We ran r2SCAN on the (152) face of monoclinic Na3Sc7Zr3S15 (Cm) and found that its surface energy is 0.5 J/m2. We ran r²SCAN+rVV10 on the (10-1) face of triclinic NaSiSe2 (P-1) and found that its surface energy is 0.4 J/m2.